{"compound": "orthorhombic SnSi₂Ge₃", "space_group": "Imm2", "system": "uniaxially strained by +1% along [001], zero transverse strain", "method": "GFN1-xTB (tight binding)", "energy relative to the unstrained structure [meV/atom]": 0.802, "applied uniaxial stress (σ > 0 for tension) [GPa]": 1.058}
{"compound": "tetragonal Ta₃TiVC₅", "space_group": "I4mm", "system": "+1.5% [001] uniaxial strain", "method": "MACE-MPA-0 (machine-learned potential)", "energy relative to the unstrained structure [meV/atom]": 4.489, "applied uniaxial stress (σ > 0 for tension) [GPa]": 8.819}
{"compound": "PdNiGeSi", "space_group": "Pmn21", "system": "-1% biaxial strain in the (100) plane", "method": "PET-OMat-S (machine-learned potential)", "energy relative to the unstrained structure [meV/atom]": 0.920, "average of the two in-plane principal stresses (tension taken as positive) [GPa]": -0.998}
{"compound": "tetragonal copper monochloride", "space_group": "I4₁/amd", "system": "uniaxially strained by +2.4% along [100], zero transverse strain", "method": "DFT-PBEsol", "energy relative to the unstrained structure [meV/atom]": 0.406, "applied uniaxial stress (σ > 0 for tension) [GPa]": 0.595}
{"compound": "tetragonal Na₃V₆N₁₁", "space_group": "P4bm", "system": "(100)-plane biaxial strain: +1.2%", "method": "PET-MAD-S 1.6 (machine-learned potential)", "energy relative to the unstrained structure [meV/atom]": 1.160, "average of the two in-plane principal stresses (tension taken as positive) [GPa]": 1.111}
{"compound": "cristobalite-type boron orthophosphate", "space_group": "I4̄", "system": "-0.5% [110] uniaxial strain", "method": "DFT (r2SCAN)", "energy relative to the unstrained structure [meV/atom]": 0.086, "applied uniaxial stress (σ > 0 for tension) [GPa]": -0.525}
{"compound": "rhombohedral InGaAl₂O₆", "space_group": "R3", "system": "+1.6% [0001] uniaxial strain", "method": "DFT-PBE", "energy relative to the unstrained structure [meV/atom]": 2.178, "applied uniaxial stress (σ > 0 for tension) [GPa]": 4.408}
{"compound": "SnSb2Te4", "space_group": "R-3m", "system": "-3.6% uniaxial strain along [11-20], other dimensions held", "method": "rev-vdW-DF2", "energy relative to the unstrained structure [meV/atom]": 10.59, "applied uniaxial stress (σ > 0 for tension) [GPa]": -2.967}